First-principles data

[r2SCAN+rVV10] glassy In13Ge10Te16Se61 (remark: a learned potential made the glass; this method failed its lab check; its conductivities tend to be low): Allen–Feldman thermal conductivity κAF at T = 600 K = 0.146 W m⁻¹ K⁻¹
[r2SCAN+rVV10] glassy C65H35 (at.%, density 1.858 g/cm³) (remark: a learned potential made the glass; this method failed its lab check; its conductivities tend to be low): Allen–Feldman thermal conductivity κAF at T = 600 K = 1.48 W m⁻¹ K⁻¹
[r2SCAN+rVV10] glassy (In2O3)0.31(Ga2O3)0.278(ZnO)0.413 (remark: a learned potential made the glass; this method failed its lab check; its conductivities tend to be low): Allen–Feldman thermal conductivity κAF at T = 600 K = 0.883 W m⁻¹ K⁻¹
[r2SCAN+rVV10] amorphous Si92Al8 oxide (remark: a learned potential made the glass; the cells have voids; this method failed its lab check; its conductivities tend to be low): Allen–Feldman thermal conductivity κAF at T = 600 K = 1.15 W m⁻¹ K⁻¹
[r2SCAN+rVV10] amorphous In61Zn28Sn11 oxide (remark: a learned potential made the glass; this method failed its lab check; its conductivities tend to be low): Allen–Feldman thermal conductivity κAF at T = 600 K = 0.893 W m⁻¹ K⁻¹
[r2SCAN+rVV10] glassy (ZrO2)0.802(Al2O3)0.198 (remark: a learned potential made the glass; this method failed its lab check; its conductivities tend to be low): Allen–Feldman thermal conductivity κAF at T = 600 K = 1.26 W m⁻¹ K⁻¹
[r2SCAN+rVV10] glassy Ge8Te27S65 (remark: a learned potential made the glass; this method failed its lab check; its conductivities tend to be low): Allen–Feldman thermal conductivity κAF at T = 100 K = 0.126 W m⁻¹ K⁻¹, Allen–Feldman thermal conductivity κAF at T = 150 K = 0.133 W m⁻¹ K⁻¹, Allen–Feldman thermal conductivity κAF at T = 200 K = 0.136 W m⁻¹ K⁻¹, Allen–Feldman thermal conductivity κAF at T = 250 K = 0.138 W m⁻¹ K⁻¹, Allen–Feldman thermal conductivity κAF at T = 400 K = 0.140 W m⁻¹ K⁻¹, Allen–Feldman thermal conductivity κAF at T = 500 K = 0.141 W m⁻¹ K⁻¹
[r2SCAN+rVV10] glassy (Al2O3)0.409(Lu2O3)0.165(HfO2)0.283(SiO2)0.142 (remark: a learned potential made the glass; this method failed its lab check; its conductivities tend to be low): Allen–Feldman thermal conductivity κAF at T = 100 K = 0.362 W m⁻¹ K⁻¹, Allen–Feldman thermal conductivity κAF at T = 150 K = 0.533 W m⁻¹ K⁻¹, Allen–Feldman thermal conductivity κAF at T = 200 K = 0.666 W m⁻¹ K⁻¹, Allen–Feldman thermal conductivity κAF at T = 250 K = 0.766 W m⁻¹ K⁻¹, Allen–Feldman thermal conductivity κAF at T = 400 K = 0.934 W m⁻¹ K⁻¹, Allen–Feldman thermal conductivity κAF at T = 500 K = 0.989 W m⁻¹ K⁻¹
[r2SCAN+rVV10] glassy Si0.39Y0.36Al0.25O1.233N0.308 (remark: a learned potential made the glass; this method failed its lab check; its conductivities tend to be low): Allen–Feldman thermal conductivity κAF at T = 100 K = 0.419 W m⁻¹ K⁻¹, Allen–Feldman thermal conductivity κAF at T = 150 K = 0.593 W m⁻¹ K⁻¹, Allen–Feldman thermal conductivity κAF at T = 200 K = 0.716 W m⁻¹ K⁻¹, Allen–Feldman thermal conductivity κAF at T = 250 K = 0.805 W m⁻¹ K⁻¹, Allen–Feldman thermal conductivity κAF at T = 400 K = 0.953 W m⁻¹ K⁻¹, Allen–Feldman thermal conductivity κAF at T = 500 K = 1.00 W m⁻¹ K⁻¹
[r2SCAN+rVV10] amorphous In51Sn49 oxide (remark: a learned potential made the glass; this method failed its lab check; its conductivities tend to be low): Allen–Feldman thermal conductivity κAF at T = 600 K = 0.917 W m⁻¹ K⁻¹
[r2SCAN+rVV10] glassy (In2O3)0.299(Ga2O3)0.194(SnO2)0.343(ZnO)0.164 (remark: a learned potential made the glass; this method failed its lab check; its conductivities tend to be low): Allen–Feldman thermal conductivity κAF at T = 100 K = 0.453 W m⁻¹ K⁻¹, Allen–Feldman thermal conductivity κAF at T = 150 K = 0.599 W m⁻¹ K⁻¹, Allen–Feldman thermal conductivity κAF at T = 200 K = 0.698 W m⁻¹ K⁻¹, Allen–Feldman thermal conductivity κAF at T = 250 K = 0.767 W m⁻¹ K⁻¹, Allen–Feldman thermal conductivity κAF at T = 400 K = 0.873 W m⁻¹ K⁻¹, Allen–Feldman thermal conductivity κAF at T = 500 K = 0.905 W m⁻¹ K⁻¹
[r2SCAN+rVV10] amorphous HfO2-Al2O3-La2O3 (molar ratio 67.5:22.5:9.9) (remark: a learned potential made the glass; this method failed its lab check; its conductivities tend to be low): Allen–Feldman thermal conductivity κAF at T = 100 K = 0.364 W m⁻¹ K⁻¹, Allen–Feldman thermal conductivity κAF at T = 150 K = 0.519 W m⁻¹ K⁻¹, Allen–Feldman thermal conductivity κAF at T = 200 K = 0.640 W m⁻¹ K⁻¹, Allen–Feldman thermal conductivity κAF at T = 250 K = 0.731 W m⁻¹ K⁻¹, Allen–Feldman thermal conductivity κAF at T = 400 K = 0.881 W m⁻¹ K⁻¹, Allen–Feldman thermal conductivity κAF at T = 500 K = 0.928 W m⁻¹ K⁻¹
[r2SCAN+rVV10] amorphous C58Si16N14H12 at 2.920 g/cm³ (remark: a learned potential made the glass; the glass is under strong stress; the alloy has partly unmixed; this method failed its lab check; its conductivities tend to be low): Allen–Feldman thermal conductivity κAF at T = 100 K = 0.441 W m⁻¹ K⁻¹, Allen–Feldman thermal conductivity κAF at T = 150 K = 0.763 W m⁻¹ K⁻¹, Allen–Feldman thermal conductivity κAF at T = 200 K = 1.04 W m⁻¹ K⁻¹, Allen–Feldman thermal conductivity κAF at T = 250 K = 1.27 W m⁻¹ K⁻¹, Allen–Feldman thermal conductivity κAF at T = 400 K = 1.71 W m⁻¹ K⁻¹, Allen–Feldman thermal conductivity κAF at T = 500 K = 1.87 W m⁻¹ K⁻¹
[r2SCAN+rVV10] amorphous Sb40Se55S5 (remark: a learned potential made the glass; this method failed its lab check; its conductivities tend to be low): Allen–Feldman thermal conductivity κAF at T = 100 K = 0.165 W m⁻¹ K⁻¹, Allen–Feldman thermal conductivity κAF at T = 150 K = 0.177 W m⁻¹ K⁻¹, Allen–Feldman thermal conductivity κAF at T = 200 K = 0.183 W m⁻¹ K⁻¹, Allen–Feldman thermal conductivity κAF at T = 250 K = 0.185 W m⁻¹ K⁻¹, Allen–Feldman thermal conductivity κAF at T = 400 K = 0.188 W m⁻¹ K⁻¹, Allen–Feldman thermal conductivity κAF at T = 500 K = 0.189 W m⁻¹ K⁻¹
[r2SCAN+rVV10] glassy Ge18As27Se55 (remark: a learned potential made the glass; this method failed its lab check; its conductivities tend to be low): Allen–Feldman thermal conductivity κAF at T = 600 K = 0.147 W m⁻¹ K⁻¹
[r2SCAN+rVV10] glassy Si31C51N18 (at.%, density 2.903 g/cm³) (remark: a learned potential made the glass; this method failed its lab check; its conductivities tend to be low): Allen–Feldman thermal conductivity κAF at T = 100 K = 0.497 W m⁻¹ K⁻¹, Allen–Feldman thermal conductivity κAF at T = 150 K = 0.827 W m⁻¹ K⁻¹, Allen–Feldman thermal conductivity κAF at T = 200 K = 1.08 W m⁻¹ K⁻¹, Allen–Feldman thermal conductivity κAF at T = 250 K = 1.27 W m⁻¹ K⁻¹, Allen–Feldman thermal conductivity κAF at T = 400 K = 1.58 W m⁻¹ K⁻¹, Allen–Feldman thermal conductivity κAF at T = 500 K = 1.69 W m⁻¹ K⁻¹
[r2SCAN+rVV10] amorphous Ge19Sb17Se64 (remark: a learned potential made the glass; this method failed its lab check; its conductivities tend to be low): Allen–Feldman thermal conductivity κAF at T = 600 K = 0.141 W m⁻¹ K⁻¹
[r2SCAN+rVV10] glassy (SnO2)0.8(ZnO)0.2 (remark: a learned potential made the glass; this method failed its lab check; its conductivities tend to be low): Allen–Feldman thermal conductivity κAF at T = 100 K = 0.440 W m⁻¹ K⁻¹, Allen–Feldman thermal conductivity κAF at T = 150 K = 0.588 W m⁻¹ K⁻¹, Allen–Feldman thermal conductivity κAF at T = 200 K = 0.692 W m⁻¹ K⁻¹, Allen–Feldman thermal conductivity κAF at T = 250 K = 0.765 W m⁻¹ K⁻¹, Allen–Feldman thermal conductivity κAF at T = 400 K = 0.880 W m⁻¹ K⁻¹, Allen–Feldman thermal conductivity κAF at T = 500 K = 0.915 W m⁻¹ K⁻¹
[r2SCAN+rVV10] glassy Si54N46 (at.%, density 2.952 g/cm³) (remark: a learned potential made the glass; this method failed its lab check; its conductivities tend to be low): Allen–Feldman thermal conductivity κAF at T = 600 K = 1.44 W m⁻¹ K⁻¹
[r2SCAN+rVV10] glassy (ZnO)0.795(Al2O3)0.205 (remark: a learned potential made the glass; this method failed its lab check; its conductivities tend to be low): Allen–Feldman thermal conductivity κAF at T = 600 K = 0.895 W m⁻¹ K⁻¹
[r2SCAN+rVV10] amorphous Hf51Al49 oxide (remark: a learned potential made the glass; this method failed its lab check; its conductivities tend to be low): Allen–Feldman thermal conductivity κAF at T = 100 K = 0.380 W m⁻¹ K⁻¹, Allen–Feldman thermal conductivity κAF at T = 150 K = 0.567 W m⁻¹ K⁻¹, Allen–Feldman thermal conductivity κAF at T = 200 K = 0.718 W m⁻¹ K⁻¹, Allen–Feldman thermal conductivity κAF at T = 250 K = 0.833 W m⁻¹ K⁻¹, Allen–Feldman thermal conductivity κAF at T = 400 K = 1.03 W m⁻¹ K⁻¹, Allen–Feldman thermal conductivity κAF at T = 500 K = 1.09 W m⁻¹ K⁻¹
[r2SCAN+rVV10] glassy C80H20 (density 2.796 g/cm³) (remark: a learned potential made the glass; the glass is under strong stress; this method failed its lab check; its conductivities tend to be low): Allen–Feldman thermal conductivity κAF at T = 600 K = 3.05 W m⁻¹ K⁻¹
[r2SCAN+rVV10] amorphous Si37Al33La30 oxide (remark: a learned potential made the glass; this method failed its lab check; its conductivities tend to be low): Allen–Feldman thermal conductivity κAF at T = 100 K = 0.368 W m⁻¹ K⁻¹, Allen–Feldman thermal conductivity κAF at T = 150 K = 0.504 W m⁻¹ K⁻¹, Allen–Feldman thermal conductivity κAF at T = 200 K = 0.600 W m⁻¹ K⁻¹, Allen–Feldman thermal conductivity κAF at T = 250 K = 0.669 W m⁻¹ K⁻¹, Allen–Feldman thermal conductivity κAF at T = 400 K = 0.786 W m⁻¹ K⁻¹, Allen–Feldman thermal conductivity κAF at T = 500 K = 0.826 W m⁻¹ K⁻¹
[r2SCAN+rVV10] amorphous Si93Zr7 oxynitride with 76% N (remark: a learned potential made the glass; this method failed its lab check; its conductivities tend to be low): Allen–Feldman thermal conductivity κAF at T = 600 K = 1.51 W m⁻¹ K⁻¹
[r2SCAN+rVV10] amorphous Ga28Sb12Se60 (remark: a learned potential made the glass; this method failed its lab check; its conductivities tend to be low): Allen–Feldman thermal conductivity κAF at T = 100 K = 0.166 W m⁻¹ K⁻¹, Allen–Feldman thermal conductivity κAF at T = 150 K = 0.180 W m⁻¹ K⁻¹, Allen–Feldman thermal conductivity κAF at T = 200 K = 0.186 W m⁻¹ K⁻¹, Allen–Feldman thermal conductivity κAF at T = 250 K = 0.189 W m⁻¹ K⁻¹, Allen–Feldman thermal conductivity κAF at T = 400 K = 0.193 W m⁻¹ K⁻¹, Allen–Feldman thermal conductivity κAF at T = 500 K = 0.194 W m⁻¹ K⁻¹
[r2SCAN+rVV10] glassy P10Te10Se80 (at.%) (remark: a learned potential made the glass; this method failed its lab check; its conductivities tend to be low): Allen–Feldman thermal conductivity κAF at T = 100 K = 0.124 W m⁻¹ K⁻¹, Allen–Feldman thermal conductivity κAF at T = 150 K = 0.129 W m⁻¹ K⁻¹, Allen–Feldman thermal conductivity κAF at T = 200 K = 0.131 W m⁻¹ K⁻¹, Allen–Feldman thermal conductivity κAF at T = 250 K = 0.132 W m⁻¹ K⁻¹, Allen–Feldman thermal conductivity κAF at T = 400 K = 0.133 W m⁻¹ K⁻¹, Allen–Feldman thermal conductivity κAF at T = 500 K = 0.133 W m⁻¹ K⁻¹
[r2SCAN+rVV10] glassy (ZnO)0.698(GeO2)0.26(In2O3)0.042 (remark: a learned potential made the glass; this method failed its lab check; its conductivities tend to be low): Allen–Feldman thermal conductivity κAF at T = 100 K = 0.437 W m⁻¹ K⁻¹, Allen–Feldman thermal conductivity κAF at T = 150 K = 0.550 W m⁻¹ K⁻¹, Allen–Feldman thermal conductivity κAF at T = 200 K = 0.622 W m⁻¹ K⁻¹, Allen–Feldman thermal conductivity κAF at T = 250 K = 0.670 W m⁻¹ K⁻¹, Allen–Feldman thermal conductivity κAF at T = 400 K = 0.744 W m⁻¹ K⁻¹, Allen–Feldman thermal conductivity κAF at T = 500 K = 0.766 W m⁻¹ K⁻¹
[r2SCAN+rVV10] glassy Ge44Te56 (remark: a learned potential made the glass; this method failed its lab check; its conductivities tend to be low): Allen–Feldman thermal conductivity κAF at T = 100 K = 0.145 W m⁻¹ K⁻¹, Allen–Feldman thermal conductivity κAF at T = 150 K = 0.151 W m⁻¹ K⁻¹, Allen–Feldman thermal conductivity κAF at T = 200 K = 0.153 W m⁻¹ K⁻¹, Allen–Feldman thermal conductivity κAF at T = 250 K = 0.155 W m⁻¹ K⁻¹, Allen–Feldman thermal conductivity κAF at T = 400 K = 0.156 W m⁻¹ K⁻¹, Allen–Feldman thermal conductivity κAF at T = 500 K = 0.156 W m⁻¹ K⁻¹
[r2SCAN+rVV10] amorphous Hf83Ti9Ta8 oxide (remark: a learned potential made the glass; this method failed its lab check; its conductivities tend to be low): Allen–Feldman thermal conductivity κAF at T = 600 K = 1.00 W m⁻¹ K⁻¹
[r2SCAN+rVV10] glassy As40Se10S50 (at.%) (remark: a learned potential made the glass; this method failed its lab check; its conductivities tend to be low): Allen–Feldman thermal conductivity κAF at T = 600 K = 0.183 W m⁻¹ K⁻¹
[r2SCAN+rVV10] amorphous Mg39Al37Hf24 oxide (remark: a learned potential made the glass; this method failed its lab check; its conductivities tend to be low): Allen–Feldman thermal conductivity κAF at T = 600 K = 1.27 W m⁻¹ K⁻¹
[r2SCAN+rVV10] glassy Al0.54Si0.46O0.709N0.681 (remark: a learned potential made the glass; this method failed its lab check; its conductivities tend to be low): Allen–Feldman thermal conductivity κAF at T = 600 K = 1.62 W m⁻¹ K⁻¹